According to CCSD(T)//ωB97X-D3(BJ), the gas-phase reaction TiF4 + PH3 → Ti(PH2)F3 + HF (remark: the same calculation in ωB97M-V missed its lab check on activation energies; its basis overbinds saddles with such heavy atoms, so the barrier is probably too low) has a singlet TS enthalpy relative to isolated reactants (T = 298 K) of 161.7 kJ mol⁻¹.